Calculations on one CO molecule in low-density non-crystalline SiO2 (at one cell's bottleneck, in a ring of 10 Si and 10 O atoms, centred 2.86 Å from the nearest atom of the undisturbed glass, closest contact O to O 2.92 Å, at the transition state) with r²SCAN+rVV10 (remark: the glass is a bond-switching model) yield a total Bader charge of the molecule of 0.00 e, an intramolecular bond length of 1.135 Å, a maximum host-atom displacement of 0.09 Å and an energy cost of deforming the glass of 0.01 eV. With RPBE + a wind-force scattering model, we obtain for the hop of a host V atom into an adjacent V vacancy in VSi2 (vanadium silicide) (space group P6222, no. 180) (3.09 Å jump with fractional vector 0.5, 0, -0.33) (remark: the same calculation in r2SCAN missed its lab check; rough, as the atom's moment jumps along the path; not relaxed in its magnetic state; its sign is often wrong in transition metals) an electron-wind coefficient K = Z*_wind ρ for current along the jump (negative for a push along the electron flow) of -130 μΩ cm. With LDA on r²SCAN+rVV10 geometries, we obtain for a free-standing (100) film of 6 cation layers cut from monoclinic (P21/c) HfO2 (at -3% biaxial strain, bare) (remark: not checked against measurements) a surface energy (mean of both faces, relative to the equally strained crystal) of 2.14 J/m², an energy relative to the unstrained bulk monoclinic (P21/c) phase of 614.6 meV per cation, an energy of the equally strained parent crystal relative to the unstrained bulk monoclinic (P21/c) phase of 44.4 meV per cation and an abs(E_vac(top face) − E_vac(bottom face)) of 0.00 eV. Calculations on La-substituted wurtzite AlN (16.7% cation-site substitution) ((0001) film at +1% biaxial strain, one quasi-random Al40La8N48 cell) with r2SCAN meta-GGA (remark: the same calculation in r2SCAN+rVV10 missed its lab check) yield an ordinary component of the high-frequency dielectric tensor, E ⊥ c of 5.11 and a high-frequency dielectric constant parallel to the c axis of 5.20. Calculations on decomposition of adsorbed Zn(C2H5)2F to adsorbed Zn(C2H5)F and adsorbed C2H5 on the Mo(110) surface with harmonic transition-state theory on optB88-vdW//rev-vdW-DF2 (remark: the same calculation in rev-vdW-DF2 missed its lab check on barriers; a bond is so stretched that an adsorbate may be little more than its pieces; only an estimate, as no saddle converged) yield a decadic logarithm of the forward rate coefficient in s⁻¹ at 200 °C of 10.5, a decadic logarithm of the forward rate coefficient in s⁻¹ at 300 °C of 10.8 and a decadic logarithm of the forward rate coefficient in s⁻¹ at 400 °C of 11.0. With r2SCAN meta-GGA, we obtain for TaN (tantalum nitride) (space group P-6m2, no. 187) (WC-type structure, in uniaxial strain normal to (10-10), lateral lattice held) a true stress at 18% elongation of 65.0 GPa, a true stress at 21% elongation of 64.5 GPa and a true stress at 24% elongation of 58.6 GPa. With ωB97X-D3(BJ), we obtain for gaseous CF2Cl⁻ (singlet, anion of: chlorodifluoromethyl radical) a C Hirshfeld charge of -0.15 e, a Hirshfeld charge per F atom of -0.17 e and a Cl Hirshfeld charge of -0.50 e. Calculations on Al-site Co (Co(Al)) in α-AlF3 (space group R-3c, no. 167) with HSE06 hybrid DFT (remark: less sure for a partly filled d or f shell; the host's gap may be too narrow; this method missed its lab check) yield a (0/+) level relative to the valence band maximum of 1.03 eV, a (0/+) level's depth below the conduction band minimum of 9.50 eV, a (-/0) level relative to the valence band maximum of 4.89 eV and a (-/0) level's depth below the conduction band minimum of 5.65 eV. Calculations on an O atom (bonded to 4 In; 3.07 Å from the defect) at interstitial H (charge -1; as H on metal; nearest metals In at 1.8 Å, In at 2.0 Å, In at 2.8 Å, In at 3.2 Å and In at 3.3 Å) in non-crystalline In2O3 with r2SCAN meta-GGA (remark: not checked against measurements; a learned potential made the glass; usually not the lowest form at this charge; without the cell's charged background, about 0.2 eV higher per unit of positive charge; with the core hole its sign may differ) yield an initial-state O 1s core-level binding energy shift relative to the O average in the defect-free film of 0.22 eV and a ΔEB(O 1s, initial state) with respect to the same site in the defect-free cell of 0.01 eV. With RPBE//rev-vdW-DF2, we obtain for atomic C adlayer on Si-terminated Mo3Si(110) (1.35 nm² cell) (remark: not checked against measurements; the surface itself rearranges) an adlayer formation energy per adsorbate at 8.9/nm², with gaseous CH4 and H2 as reference states of 2.34 eV, an adlayer formation energy per adsorbate at 9.6/nm², with gaseous CH4 and H2 as reference states of 2.38 eV, an adlayer formation energy per adsorbate at 10.3/nm², with gaseous CH4 and H2 as reference states of 2.42 eV, an adlayer formation energy per adsorbate at 11.1/nm², with gaseous CH4 and H2 as reference states of 2.43 eV and an adlayer formation energy per adsorbate at 12.6/nm², with gaseous CH4 and H2 as reference states of 2.54 eV. Calculations on randomly placed interstitial B atoms in Ir (space group Fm-3m) (2.9 per 100 lattice sites) with r²SCAN on PBEsol geometries yield an approximate percentage of the projected density of states at EF on Ir atoms of 100 % and an approximate percentage of the projected density of states at EF on B atoms of 0.0 %. With r2SCAN meta-GGA, we obtain for an O atom (bonded to 2 Ga and 2 Zn; to 1 Ga and 3 Zn without the defect; 2.69 Å from the defect) at an O vacancy holding two H (charge 0; as two H on metals; the missing O was bonded to 2 Ga and 1 Zn; nearest metals Ga at 1.9 Å, Zn at 1.9 Å, Ga at 2.2 Å, Ga at 2.8 Å and In at 3.6 Å) in amorphous In-Ga-Zn oxide (In:Ga:Zn = 2:1:1) (remark: not checked against measurements; a learned potential made the glass; includes a lasting rearrangement of the glass; with the core hole its sign may differ) an initial-state O 1s core-level binding energy shift relative to the O average in the defect-free film of 0.35 eV and a ΔEB(O 1s, initial state) with respect to the same site in the defect-free cell of 0.26 eV. Calculations on an O atom (bonded to 1 Hf at 2.03 Å and 3 Ti at 2.12 to 2.15 Å; 3.1 Å from the defect's centre; 1.2 Å outside the electrode's outer plane that the polarization points towards) at Al on Hf's site (3.1 Å into the orthorhombic Hf0.5Zr0.5O2 from the electrode's outer plane that the polarization points towards) in a stack of orthorhombic Hf0.5Zr0.5O2 slab between the (111) surfaces of two TiN electrodes, with a further 5.6 O atoms per square nanometre with r²SCAN ΔSCF (remark: atoms' shifts narrowly missed their lab check; one small model of the interface; the oxide has a head-to-head domain wall) yield an O 1s BE shift vs. the same atom without the defect of -0.51 eV. Calculations on AlMe2Cl adsorbed on bare amorphous InGaZnO4 (coverage 0.86 per nm², intact) with HSE06-D3//r²SCAN+rVV10 (remark: not checked against measurements; one small patch, and a learned potential made the glass; counts from the monomer, though the vapour can be largely dimers; at best metastable, as a reacted form is lower in r2SCAN+rVV10) yield an adsorption energy (negative if bound) of -3.08 eV. Calculations on gaseous GeHI⁺ (doublet, cation of: iodogermylene) with ωB97X-D3(BJ) yield a R_Ge–H of 1.560 Å, a R_Ge–I of 2.379 Å and a H–Ge–I angle of 117 degrees. With HSE06 (relaxed in HSE06), we obtain for amorphous indium zinc oxide (In:Zn = 1:3 in atomic ratio) with interstitial oxygen (at a site where it rests at charge 0 as a peroxide ion, with O bonded to Zn at 1.98 Å, Zn at 2.04 Å, Zn at 2.42 Å, and O bonded to Zn at 1.98 Å, Zn at 2.04 Å, Fermi level at the conduction band minimum, against ½O2) (remark: a learned potential made the glass; not checked against measurements, and a related check on crystals missed; one site in one model) an energy of formation for charge state 0 of 0.65 eV, an energy of formation for charge state -1 of 0.83 eV and an energy of formation for charge state -2 of -0.12 eV.